DFT results

cesium lithium indium bromide CsLiInBr$_3$ in P2$_1$/m / r2SCAN+rVV10 shifted to the HSE06 gap / long-wavelength refractive index 1.81 / clamped-ion dielectric permittivity ε(∞) 3.27 / refractive index n (λ = 589 nm) 1.87 / long-wavelength birefringence 0.036 / Δn at 589 nm 0.045 / Abbe number V$_d$ 18
intermetallic ScHfIr$_6$ in P4/mmm / r²SCAN / electric field gradient V$_{zz}$ at Sc 0.02 ×10²¹ V/m²
rubidium silver cobalt chloride Rb$_3$AgCo$_2$Cl$_8$ in P$\bar{3}$m1 / r2SCAN+U+rVV10 shifted to the HSE06 gap / RI at 589 nm (polarization ⊥ c) 1.71 / refractive index for 589 nm light polarised parallel to the c-axis 1.74
intermetallic MgZn$_2$Ga$_2$ in I4/mmm / r²SCAN / E$_f$ -0.1 eV atom⁻¹